## PbPtO4 [C2/m, #12]
HSE results
theoretical energy gap: 2.3 eV

## Ni5PtSe8 [F-43m, #216]
r²SCAN results
N_3d(EF) of Ni in states/(eV·Ni atom): 0.54
N_5d(EF) of Pt in states/(eV·Pt atom): 0.40
N_4p(EF) of Se in states/(eV·Se atom): 0.38

## GaSnF4 [C2/m, #12]
r²SCAN results
E above hull: 126 meV per atom
crystal binding energy relative to isolated atoms: 4.01 eV per atom
theoretical density: 4.59 g cm⁻³
spin-orbit-corrected formation energy per atom: -2.404 eV per atom

## Rh5Zn4In [P4/mmm]
r²SCAN results
ε′(633 nm): -0.63
ε″(633 nm): 16